When the reaction Mo((CH3)3CN)* → Mo* + (CH3)3CN* on Mo/N-terminated β-Mo2N(001) is calculated with optB88-vdW//rev-vdW-DF2 (remark: this method puts whole depositions too far uphill; the program warned about an electronic state), the energy of reaction with all species adsorbed separately is 0.34 eV.
When CHCC* dissociation to CCC* + H* at the (111) surface of molybdenum is calculated with RPBE//rev-vdW-DF2 (remark: not checked against measurements), the energy of reaction with all species adsorbed separately is 0.61 eV.
We ran optB88-vdW//r2SCAN+rVV10 on the reaction Si-H* + PH2(tBu) → Si-PH2* + isobutane (PH2(tBu) = (tert-butyl)phosphine) on Si(110) slab with one H adsorbed on each Si atom of the top layer (cell footprint 1.25 nm²) (remark: not checked against measurements) and found that its ΔE_r for non-interacting reactants going to non-interacting products is -0.65 eV.
We ran r2SCAN+rVV10//rev-vdW-DF2 on the reaction cyclo[CH2CH2CH2CH2CH2CH2CHCH]* → cyclo[CH2CH2CH2CHCH2CH2CHCH]* + H* on Ir(111) (remark: not checked against measurements) and found that its energy of reaction with all species adsorbed separately is -0.16 eV.